Ti3WNi2 (P4/mmm) | GGA-PBEsol | density of states within about 0.2 eV of the Fermi level 1.156 states/eV per atom
Al2IrRu3Ta2(110) (#99), thickness t = 6.5 Å | HISS | work function 4.78 eV
stannite-type Cu2MgSe4Sn, point defect Mg_{Cu}[0], 32 atoms/cell | PBEsol+D3 | calculated widest gap near the Fermi level 0.411 eV | calculated gap between filled and empty levels 0.000 eV
Pb6S4SeTe (#8), point defect V_{S}[0] (site 2 of 4), 36 atoms/cell | B1WC | calculated widest gap near the Fermi level 1.303 eV | calculated gap between filled and empty levels 1.303 eV
Ga3La2PdZn4 (#115), point defect Ga_{La}[0], 30 atoms/cell | HSE | density of states within about 0.4 eV of the Fermi level 0.359 states/eV per atom
GaLa2N3(001) (#15), thickness t = 5.9 Å | MS-B86bl | electron affinity 1.84 eV
Al3CoSn2Y3 (#157) | r²SCAN | density of states within about 0.4 eV of the Fermi level 0.366 states/eV per atom
Ca2InGa3Al4 (P-4m2), neutral Al-on-Ga antisite (4-fold site), 40-atom cell, from the pure elements | LDA (remark: doubtful: it includes the strain energy of another functional's geometry) | defect formation energy 0.18 eV
Hf4S3Zr2 (#2) | N12 | density of states within about 0.4 eV of the Fermi level 0.396 states/eV per atom | energy of mixing from Zr2S and Hf2S in the P-3m1 structure 1.914 meV/atom
Mg3Ag3Zn2 (Immm), (100) surface, 8.3 Å film | HSEsol (remark: doubtful: it includes the strain energy of another functional's geometry) | surface energy 1.11 J/m²
Ba2N3P(110) (#63), thickness t = 10.9 Å | GGA-PBEsol | ionization potential 2.50 eV
Ba4Co3NiGa8 (Cm) | r²SCAN | energy of formation -0.31 eV per atom
B2CaCo3 (#191), point defect La_{Ca}, on 1 of 6 sublattice sites | SevenNet-l3i5 (machine-learned potential) | substitution energy -0.32 eV
Ag2Al8Cu3 (#65), point defect V_{Al}[0] (11-fold site), 26 atoms/cell | r²SCAN | density of states within about 0.4 eV of the Fermi level 0.258 states/eV per atom
NbO4Tb(010) (#15), thickness t = 5.5 Å | HSE (remark: doubtful: it includes the strain energy of another functional's geometry) | surface energy 1.21 J/m²
N4NbTa2Zr (#187), point defect H_{i}[0], 32 atoms/cell | r²SCAN | largest shift of a host atom 0.032 Å